DFT results

Ga2AsSb (Cm), uniaxial strain ε = -1.5% along [100] by DFT-r2SCAN -> maximum first-shell bond length around antimony 2.647 Å, mean lateral strain ε_lat 0.291 %
BaGaSi (Pmmm) by optPBE-vdW -> calculated band-gap energy 0.0 eV
In2GaAsSb2 (Imm2) by PET-MAD-S 1.6 (machine-learned potential) -> lowest optical phonon frequency at Γ (imaginary shown as negative) 46.87 cm-1, Tr(κ_L)/3 at 300 K 10.06 W/mK, average lattice thermal conductivity of the isotopically pure crystal at 300 K 10.12 W/mK
MgHg6Se5Te2 (R3m) by SevenNet-l3i5 (machine-learned potential) -> volume per atom 32 A^3/atom
VN2S6 (R3), (0001) biaxial strain, ε = +2.25% by HSE06+D3(BJ) -> DOS near E_F (about ±0.2 eV) 0.289 states/eV per atom, strain energy per atom 8.615 meV/atom, mean in-plane normal stress in the tension-positive convention 3.722 GPa
Sr2AuNi2 (Immm) by DFT-PBEsol -> intrinsic resistivity at 300 K 20 micro-ohm cm
HfIrCu4 (F-43m) by SCAN -> formation energy from the elements -0.3 eV atom⁻¹
MnIrCoSi (F-43m), pressurized to 12 GPa by SevenNet-0 (machine-learned potential) -> lowest optical phonon frequency at Γ (imaginary shown as negative) 141.2 cm-1
LaTi2SnC (P4/mmm) by DFT-HSE06 -> formation energy from the elements -0.4 eV atom⁻¹
HfZrZn2 (P4/mmm) by DFT-PBEsol (remark: doubtful) -> phonon contribution to the basal-plane electrical resistivity at 300 K 24.20 micro-ohm cm, phonon contribution to the c-axis resistivity at 300 K 26.16 micro-ohm cm, electron-phonon coupling parameter 0.080, 300 K electron mean free path 21.31 nm
Li3BaSr2P3 (R32) by DFT-r2SCAN -> formation energy from the elements -1.1 eV atom⁻¹
Rb2AuF (R-3m) by DFT-r2SCAN -> density ρ 5.303 g/cm³, mean distance to the closest neighbouring atom 3.016 Å, unit-cell edge length a 4.285 Å, unit cell dimension c 22.86 Å, average of the 6 shortest interatomic distances from the F site 2.894 Å
SrGaTaO5 (C2/c) by DFT-HSE06 -> calculated direct gap E_g,dir 5.315 eV, hole effective mass (harmonic mean over directions) 2.501 m_0
Hf2NbSe2Te4 (P3m1), +1.5% uniaxial strain along [11-20], other dimensions held by HSE06+D3(BJ) -> DOS near E_F (about ±0.2 eV) 0.329 states/eV per atom, strain energy per atom 1.697 meV/atom, uniaxial stress (+ tensile, − compressive) 1.458 GPa
RuNiZnGa (F-43m) by LAK -> formation energy from the elements -0.3 eV atom⁻¹
Mo3S3Se2Te (P3m1), uniaxial strain ε = -0.8% along [1-100] by r2SCAN+D3(BJ) -> unit-cell edge length a 3.255 Å, unit cell dimension c 19.29 Å, density ρ 6.253 g/cm³, mean distance to the closest neighbouring atom 2.476 Å, min. S–1NN distance 2.400 Å, maximum first-shell bond length around sulfur 2.427 Å
YZn3Cu2 (Cmmm) by DFT-PBEsol -> DOS near E_F (about ±0.2 eV) 0.477 states/eV per atom, Voigt–Reuss–Hill shear modulus 49.57 GPa, E_VRH 128.7 GPa, Poisson's ratio (Voigt–Reuss–Hill average) 0.298, longitudinal sound speed in the polycrystalline material 4.822 km/s, S-wave velocity of the polycrystalline material 2.587 km/s
MgPb2Sn2Te5 (Imm2) by WC (remark: doubtful: it includes the strain energy of another functional's geometry) -> formation energy from the elements -0.4 eV atom⁻¹
Au3B2 (R-3c) by vdW-DF-C09 -> volume per atom 13 A^3/atom
SrCa (R-3m) by DFT-PBEsol -> intrinsic resistivity at 300 K 28 micro-ohm cm
AuAs (P21/m) by PET-OMat-S (machine-learned potential) -> formation energy from the elements 0.1 eV atom⁻¹
Sc2LaSi6 (P6/mmm) by DFT-PBEsol (remark: doubtful) -> DOS near E_F (about ±0.2 eV) 0.502 states/eV per atom
BaMgAl (I4/mmm) by TM -> volume per atom 31 A^3/atom
Cs2HgPbS4 (C2) by PET-OMat-S (machine-learned potential) -> Voigt–Reuss–Hill shear modulus 6.11 GPa, E_VRH 16.44 GPa, Poisson's ratio (Voigt–Reuss–Hill average) 0.347, longitudinal sound speed in the polycrystalline material 2.342 km/s, S-wave velocity of the polycrystalline material 1.135 km/s, Debye temperature from elastic constants 116.0 K
Cs2SnBr3ClI2 (Fmm2) by DFT-r2SCAN -> conduction-band effective mass 0.38 m_0
RbY2InS4 (P-6m2), (11-20) biaxial strain, ε = +1% by DFT-r2SCAN (remark: without LO-TO splitting) -> highest optical phonon frequency at Γ 309 cm-1
ZrTi2ZnIn2 (I4/mmm) by DFT-r2SCAN -> lowest optical phonon frequency at Γ (imaginary shown as negative) 75.25 cm-1
PtZn2Al (P4/mmm) by rVV10+SOC -> DOS near E_F (about ±0.4 eV) 0.267 states/eV per atom
LuRhPtAu (Pmmm) by DFT-PBEsol -> volume per atom 17 A^3/atom
ZrRuRhZn (Pmmm) by HISS -> calculated band-gap energy 0.0 eV
MgZn3S4 (P-43m) by DFT-r2SCAN -> average ε_∞ 4.967, zero-frequency electronic refractive index (directional average) 2.229, Δn (n_e − n_o) 0.000
LuSc3N4 (P-6m2) by DFT-HSE06 (remark: doubtful: it includes the strain energy of another functional's geometry) -> formation energy from the elements -1.9 eV atom⁻¹